formula; space group; case; functional; remark; result
interstitial O2 in amorphous Ga-Zn-O (Ga:Zn = 1:2); -; cavity-adjacent position occupied in the 0 charge state by spin-triplet O2, both O atoms uncoordinated by metal; HISS; "a learned potential made the glass; not checked against measurements, and a related check on crystals missed; one site in one model; includes a lasting rearrangement of the glass"; effective U of the defect -0.29 eV
gas-phase reaction HfCpCl3 + SiH(OSiH3)3 → Hf(Si(OSiH3)3)CpCl2 + HCl; -; "second reactant: a molecular model of a hydride; surface modeled: silica"; ωB97M-V//ωB97X-D3(BJ); another of the model's groups binds in the highest saddle, which may lie too low; "Eckart-barrier tunneling enhancement factor at the highest saddle point at 100 °C 1.1; Eckart-barrier tunneling enhancement factor at the highest saddle point at 200 °C 1.1; Eckart-barrier tunneling enhancement factor at the highest saddle point at 300 °C 1.1; Eckart-barrier tunneling enhancement factor at the highest saddle point at 400 °C 1"
amorphous In-Ga-Zn-O (In:Ga:Zn = 1:3:2); -; "O atom (bonded to 1 In, 1 Ga and 1 Zn; 2.28 Å from the defect) at an O vacancy (charge +2; the missing O was bonded to 3 Ga; nearest metals Ga at 1.9 Å, Ga at 1.9 Å, Ga at 2.4 Å, Zn at 2.7 Å and Zn at 3.1 Å)"; r2SCAN meta-GGA; "such values missed their lab check; a learned potential made the glass; the sign means little, as η is near 1"; "¹⁷O C_Q 5.48 MHz; quadrupolar asymmetry parameter η_Q 0.91"
gaseous ZnMe(CH2tBu); -; -; PBE0-D3(BJ); -; "μ 0.26 D; HOMO energy level -6.83 eV; computed HOMO-LUMO energy gap 6.48 eV; zero-point vibrational correction 482.2 kJ mol⁻¹; standard entropy S° at 298 K 424 J/(mol K); strongest infrared absorption peak, harmonic wavenumber 3114 cm^-1"
dissociation step *SiCl3CH3 → *CH3 + *SiCl3 on the (0001) facet of Ru; -; -; harmonic transition-state theory on RPBE//rev-vdW-DF2; further bonds break past the saddle; "base-10 logarithm of the per-site reverse rate constant in s⁻¹ at 300 °C and unit coverages -3.4; common logarithm of the reaction probability per molecule striking the surface from the gas at 300 °C -16.1"
sublimation Zn2(C11H17)2(s) → Zn2(C11H17)2(g) (C11H17 has SMILES CCc1c(C)c(C)[c-](C)c1C); -; molecular crystal, space group P-1, Z = 2 in the primitive cell; rev-vdW-DF2; "this method missed its lab check on differences between like compounds; this functional's sublimation energies depend on the pseudopotentials"; "static sublimation energy without vibrational contributions 145.5 kJ mol⁻¹; latent heat of sublimation at 298 K, estimated by subtracting 2RT from the static energy 140.5 kJ mol⁻¹; energy required to separate the crystal into isolated molecules frozen at their crystal geometry 152.5 kJ mol⁻¹; molecular relaxation energy (gas-phase minimum minus isolated molecule at its crystal geometry) -7.0 kJ mol⁻¹"
Sc-doped monoclinic Hf0.5Zr0.5O2 (P21/c) with Sc on 6.25% of cation sites and charge-compensating vacancies on 1.56% of O sites; -; lattice-matched to the polar phase's (001) plane under +2% biaxial strain, own minimum-energy orientation, cation disorder from a single Hf15Zr15Sc2O63 SQS; DFT-LDA; not checked against measurements; "mean strain-clamped static permittivity, electronic plus ionic 18.1; static out-of-plane κ at fixed strain, long and twofold axes in the film plane 20.3; tr(ε_∞)/3 5.07; minimum principal value of the static relative permittivity tensor at fixed strain 15.5; ε_2^S (static, ε_1^S ≤ ε_2^S ≤ ε_3^S, principal values) 18.4; largest principal low-frequency dielectric constant, clamped (fixed strain) 20.3"
the gas-phase dissociative ionization e⁻ + InCl2(NEt2) → InCl2⁺ + NEt2 + 2 e⁻; -; -; ωB97M-V//ωB97X-D3(BJ); not checked against measurements; thermochemical threshold at 0 K 10.47 eV
OH-terminated amorphous InGaZnO4 (6.9 OH nm⁻²); -; "N atom (in C6H17N2OZr; bonded to 2 C and Zr) of the adsorbed product of the step O-Zr(NEtMe)3* + H2O → O-Zr(NEtMe)2(OH)* + HNEtMe (earlier: Zr(NEtMe)4 binds at O-H and loses NEtMe as HNEtMe), 0.86 nm⁻² coverage"; r2SCAN ΔSCF on r2SCAN+rVV10 geometries; "not checked against measurements; one small patch, and a learned potential made the glass; the surface is metastable, as it has a lower form; the product may have lower forms"; "N 1s binding energy shift relative to N bonded to 2 C and Zr in gas-phase TEMAZ -0.07 eV; initial-state part of the N 1s shift (relative to N bonded to 2 C and Zr in gaseous Zr(NEtMe)4) 0.68 eV; final-state (screening) part of the N 1s shift (relative to N bonded to 2 C and Zr in gaseous Zr(NEtMe)4) -0.75 eV"
Ge(111):Cl; -; reaction SiH3(g) + Cl* → SiH3Cl(g) (abstraction by a radical) at a surface Ge atom, 1.25 nm² supercell; HSE06-D3(BJ)//r2SCAN+rVV10 with a ωB97M-V cluster correction; r2SCAN+rVV10 missed its lab check on barriers; "activation energy from the adsorbed state 0.21 eV; relative energy of the transition state (zero = separated reactants) 0.03 eV"
the gas-phase reaction Ir(acac)(chd) → Ir(acac) + chd; -; acac: acetylacetonato, chd: 1,3-cyclohexadiene; a collision-limit estimate on PBE0-D3(BJ); not checked against measurements; "upper bound on log10(k∞/s⁻¹) at 200 °C -25.5; upper bound on log10(k∞/s⁻¹) at 300 °C -17.5; upper bound on log10(k∞/s⁻¹) at 400 °C -11.9"
amorphous In-Ga-Zn oxide (In:Ga:Zn = 3:2:1); -; "In atom (neighbours O at 2.13, 2.17, 2.25, 2.32 and 2.34 Å; nearest metal Ga at 3.08 Å; 2.16 Å from the defect) with the most spin in its sphere at an O vacancy (charge +1; the missing O was bonded to 1 In, 1 Ga and 1 Zn; nearest metals In at 2.2 Å, Ga at 2.5 Å, Zn at 2.6 Å, Zn at 2.7 Å and In at 3.4 Å)"; LAK on r2SCAN geometries; "not checked against measurements; a learned potential made the glass; it may ionize in a larger cell; the isotropic part lacks core polarization; this form is never the stable one in HSE06"; "A_iso(¹¹⁵In) 3697 MHz; principal ¹¹⁵In hyperfine coupling constant of least magnitude 3652 MHz; principal ¹¹⁵In hyperfine coupling constant of intermediate magnitude 3654 MHz; largest-magnitude eigenvalue of the In-115 hyperfine matrix 3785 MHz"
cubic gold (Au); Fm-3m, No. 225; platinum-vacancy complex (V_Au–Pt_Au), lowest-energy structure on the migration pathway; RPBE; "a rival form or path lies close; the same calculation in PBEsol missed its lab check"; trace of the relaxation volume tensor -11.0 Å^3
wurtzite GaN with Sc on 16.7% of the cation sites; -; (0001) film at -3% biaxial strain, one quasi-random Ga40Sc8N48 cell; r2SCAN meta-GGA; the same calculation in r2SCAN+rVV10 missed its lab check; "high-frequency relative permittivity ε_∞ perpendicular to c 5.44; optical dielectric constant along the c-axis 5.76"
tetragonal ditantalum silicide (Ta2Si); I4/mcm, No. 140; exchange of a host Ta atom with a neighboring Ta vacancy, migration path of 3.23 Å, initial-to-final site vector (0, -0.33, 0.5) in crystal coordinates; RPBE; not checked against measurements; migration barrier 4.34 eV
gaseous GeH2(CF3); -; name: dihydrido(trifluoromethyl)germanium; PBE0-D3(BJ)//ωB97X-D3(BJ); not checked against measurements; "IP_vert 9.34 eV; adiabatic ionisation potential (AIP) 8.38 eV; vertical first electron affinity 1.60 eV; adiabatic EA 2.34 eV; vertical detachment energy of the anion 2.98 eV"
hexagonal vanadium disilicide (VSi2); P6222, No. 180; anti-site disordering, direction-averaged, atomic motion neglected, long-range order 0.76, ordered limit 1, random limit 0; r2SCAN + Kubo-Greenwood on PBEsol geometries; "not checked against measurements; the host has few or slow carriers, so it may be off severalfold"; residual electrical resistivity 212 μΩ cm
amorphous form of Ga2O3; -; "Ga atom (bonded to 5 O; 2.89 Å from the defect) at an O vacancy holding two H (charge +2; as one H on metal and a hydroxyl; the missing O was bonded to 3 Ga; nearest metals Ga at 1.8 Å, Ga at 1.8 Å, Ga at 2.6 Å, Ga at 3.1 Å and Ga at 3.5 Å)"; LAK on r2SCAN geometries; "such values missed their lab check; a learned potential made the glass"; ⁷¹Ga quadrupole coupling constant (C_Q) 17.9 MHz
C; Fd-3m; Zr on C's site; r2SCAN meta-GGA; -; "number of unpaired electrons (q = +1) 1; number of unpaired electrons (q = 0) 0.0; number of unpaired electrons (q = -1) 1; Zr local moment for q = +1 (PAW sphere) 0.25 μB; Zr local moment for q = -1 (PAW sphere) 0.53 μB"
hexagonal titanium silicocarbide (Ti3SiC2); P63/mmc, No. 194; copper diffusing by the vacancy mechanism, on the Si sublattice, in a pair with one Si vacancy; PBEsol on r2SCAN geometries; not checked against measurements; vacancy–solute binding energy, positive for attraction 0.01 eV
gaseous PGMEA⁻; -; doublet, in loosely held pieces, anion of: 1-methoxy-2-propyl acetate; ωB97X-D3(BJ); the ion is at best metastable; "minimum C-H distance 1.098 angstrom; minimum C-O distance 1.258 angstrom; shortest C-C distance 1.491 Å"
reaction Al(N(CH3)2)(hfac)* → Al(hfac)* + N(CH3)2* on Al-terminated θ-CuAl2(001); -; hfac: hexafluoroacetylacetonate; harmonic transition-state theory on r2SCAN+rVV10//rev-vdW-DF2; "the same calculation in rev-vdW-DF2 missed its lab check on barriers; the barrier may be far too high, as the path may not begin at the reactant's lowest pose"; "log10 k_fwd (s⁻¹) at 200 °C 0.1; log10 k_fwd (s⁻¹) at 300 °C 2.5; log10 k_fwd (s⁻¹) at 400 °C 4.1; base-10 logarithm of the per-site reverse rate constant in s⁻¹ at 300 °C and unit coverages 8.3"
orthorhombic silicon carbodiimide nitride (Si2CN4); Aea2, No. 41; nitrogen-site fluorine, on the 8b site with 1 C neighbours at a mean 1.21 Å, with chemical potentials relative to the elements of -3.57 eV for F and 0 eV for N; r2SCAN with HSE06 band edges; "the host itself is unstable; the chemical potentials are unsure; not converged with the cell's size; not checked against measurements"; "charge-state +2 formation energy (E_F at the VB maximum) 2.60 eV; charge-state 0 formation energy (E_F at the VB maximum) 1.74 eV; formation energy with the Fermi level at midgap 1.74 eV"
gas-phase ion-pair formation e⁻ + SiF2(NMe2) → SiF(NMe2)⁺ + F⁻ + e⁻; -; -; CCSD(T)//ωB97X-D3(BJ); not checked against measurements; thermochemical threshold at 0 K 10.01 eV